DFT-LDA run on intermetallic Ru7Pt (P4/mmm) finished: net magnetic moment μ = 0.2 μB per atom
PBE+D3(BJ) run on SbB2As3 (P-6m2), (0001) biaxial strain, ε_∥ = +2%, ε_⊥ = 0 (remark: doubtful: the k-mesh, or the interpolation on it, may be too coarse) finished: average nearest-neighbor distance = 2.229 Å, min. Sb–1NN distance = 2.632 Å, longest Sb bond length in the first coordination shell = 2.632 Å